With optB88-vdW, we obtain for a sheet of AgPb$_4$O$_4$Cl [P4/n] (2-layer stack) a VBM depth below vacuum of 5.64 eV. With GGA-PBEsol, we obtain for the (001) face of Cu$_2$MnSn [Cmcm] (d$_{slab}$ = 4.3 Å) an electron work function of 4.38 eV.